First-principles data

* low-density a-InGaZnO4 model with ρ = 5.24 g·cm⁻³, O atom (bonded to 3 Ga; to 2 Ga without the defect; 3.89 Å from the defect) at an O vacancy holding one H (charge -1; as H on metal; the missing O was bonded to 1 In, 1 Ga and 1 Zn; nearest metals Ga at 1.8 Å, Zn at 2.1 Å, In at 2.3 Å, Zn at 2.9 Å and Zn at 3.2 Å): HSE06 on r2SCAN geometries (remark: such values missed their lab check; a learned potential made the glass; it may ionize in a larger cell; metals trap two of the electrons, and in HSE06 such forms are almost never as stable as charge +1) C_Q (e²qQ/h) of ¹⁷O 3.31 MHz